DFT results

## germanium (space group Fd-3m) with a substitutional magnesium concentration of 1.4×10²¹ atoms/cm³ (3.12 at.%), periodically repeated neutral dopants, lattice constants fixed at the undoped r2SCAN values, no SOC, L-point conduction band edge
LAK on r2SCAN geometries results
remark: not checked against measurements
M_rms·V_cell for dopant scattering of holes (q = 0.78 Å⁻¹, states 0.40 eV from Ev): 180 eV Å³

## InAs (F-43m) with Sn on 6.25% of the As sites (1.1×10²¹ cm⁻³), periodic array of neutral dopants, at the undoped r2SCAN+rVV10 lattice, no spin-orbit coupling
LAK on r2SCAN geometries results
remark: not checked against measurements
M_rms·V_cell for dopant scattering of holes (q = 0.73 Å⁻¹, states 0.26 eV from Ev): 200 eV Å³

## BAs (F-43m) with Be on 6.25% of the B sites (2.3×10²¹ cm⁻³), periodic array of neutral dopants, at the undoped r2SCAN lattice, no spin-orbit coupling
TASK on r2SCAN geometries results
remark: not checked against measurements
M_rms·V_cell for dopant scattering of holes (q = 0.93 Å⁻¹, states 0.52 eV from Ev): 78 eV Å³

## P-4m2 phase of GaAlAs2 in which zinc substitutes for 12.5% of the gallium atoms (1.4×10²¹ dopants per cm³), non-SOC calculation, ordered alloy host at its undoped r2SCAN lattice constants, periodic neutral impurity array
LAK on r2SCAN geometries results
remark: not checked against measurements
M_rms·V_cell for dopant scattering of holes (q = 0.78 Å⁻¹, states 0.23 eV from Ev): 68 eV Å³